DFT (PBEsol) predicts that AlGaN₂ [R-3m] has a configurational energy (P-3m1 ordering taken as zero) of 6.707 meV atom⁻¹.

OFR2 gives Ta₄Al₂CN [P-31m] (remark: doubtful: it includes the strain energy of another functional's geometry) a configurational energy (P-3m1 ordering taken as zero) of 4.889 meV atom⁻¹.

SCAN+rVV10 predicts that LiScTe₂ [Pmma] (remark: doubtful: it includes the strain energy of another functional's geometry) has a configurational energy (P-3m1 ordering taken as zero) of 68.09 meV atom⁻¹.

DFT (PBEsol) predicts that Cu2FeAlO4 [P-31m] (remark: doubtful) has a configurational energy (P-3m1 ordering taken as zero) of 6.445 meV atom⁻¹.